First-principles data

| crystal | space group | system | theory | remark | result |
|---|---|---|---|---|---|
| aluminium thiophosphate | C2/m | two-dimensional structure, layer count 1 | LDA | - | electron affinity 4.18 eV |
| NaMoF6 (sodium molybdenum fluoride) | Fm-3m | (0 0 1) slab, 12.5 Å slab | HSE06 | - | magnetic moment 0.12 μB/atom |
| MgHgI2 (magnesium mercury iodide) | P6_3/mmc | neutral V_I center, 32-atom supercell, referenced to the pure elements | PET-OMat-S (machine-learned potential) | - | formation energy 3.08 eV |
| AlSCl | P3m1 | two-dimensional structure, 2 monolayers | rev-vdW-DF2 | - | theoretical band gap 2.15 eV |
| MgHf2Ir3 intermetallic | P4/mmm | (1 0 1) slab, 15.0 Å slab | MS0 | doubtful: it includes the strain energy of another functional's geometry | surface energy 2.51 J/m2 |
| MgMn2O8 (magnesium manganese oxide) | P-3m1 | two-dimensional structure, 2 monolayers | LDA | - | theoretical smallest direct gap 1.696 eV |
| Sb2STe2 | P2/m | - | rVV10 | doubtful: it includes the strain energy of another functional's geometry | formation energy -0.12 eV/atom |
| Ag4CuZn5 intermetallic | P4/mmm | (1 0 1) slab, 11.5 Å slab | HISS | doubtful: it includes the strain energy of another functional's geometry | surface energy 1.14 J/m2 |